Calculated properties

When tetragonal BAlN2 [P-4m2] is calculated with PET-OMAD-S (machine-learned potential), the elastic tensor component C44 is 192.3 GPa, the polycrystalline Poisson's ratio ν (Hill average) is 0.237, the empirical-model Hv is 25.14 GPa, the longitudinal acoustic velocity (polycrystalline average) is 11.94 km/s, the polycrystalline transverse sound velocity is 7.012 km/s and the Debye temperature derived from elastic moduli is 1154 K.
We ran PET-OMat-S (machine-learned potential) on orthorhombic ordered Si0.5Ge0.25Sn0.25 [Fmm2] (-1% strain applied along the [010] axis) and found that its volume per atom is 25.9 A^3/atom.